First-principles data

Q: What does r2SCAN give for ScNb7O12 (space group R3)?
A: The r2SCAN-calculated ε_inf is 7.64.

Task: estimate the r2SCAN result for K3AsS4 (space group Pnma).
Answer: r2SCAN-calculated ε_inf 3.63

Task: estimate the r2SCAN result for KHF₂ (potassium acid fluoride) (space group Cmc2₁).
Answer: r2SCAN-calculated ε_inf 1.86

Q: What does r2SCAN give for CsTl4I5 (space group P4/mmm)?
A: The r2SCAN-calculated ε_inf is 5.55.

Task: estimate the r2SCAN result for NbO₂F (niobium dioxide fluoride) (space group P3₁21).
Answer: r2SCAN-calculated ε_inf 4.17

Q: What does r2SCAN give for BiTaO4 (space group Pnna)?
A: The r2SCAN-calculated ε_inf is 5.35.

Task: estimate the r2SCAN result for CaLu₂O₄ (space group Fd3̄m).
Answer: r2SCAN-calculated ε_inf 3.58

Task: estimate the r2SCAN result for Ba₃P₁₄ (space group C2).
Answer: r2SCAN-calculated ε_inf 6.81

Task: estimate the r2SCAN result for Pb6SiO8 (space group F-43m).
Answer: r2SCAN-calculated ε_inf 4.70

Task: estimate the r2SCAN result for cubic perovskite rubidium magnesium trifluoride (space group Pm3̄m).
Answer: r2SCAN-calculated ε_inf 2.14

Task: estimate the r2SCAN result for NaLiTe (space group Pnma).
Answer: r2SCAN-calculated ε_inf 4.82

Task: estimate the r2SCAN result for CsPaTe3 (space group Pm-3m).
Answer: r2SCAN-calculated ε_inf 14.08